Q: What does DFT-r2SCAN give for the (Fᵢ–Hᵢ) defect complex in monoclinic HfO₂ (remark: F_i–H_i can rearrange into a lower defect; the host may rearrange around F_i(0); F_i can rearrange into a lower defect)?
A: The E_b ((Fᵢ-Hᵢ) (q = +1) from Fᵢ (q = 0) + Hᵢ (q = +1), energy released on pairing) is 0.39 eV.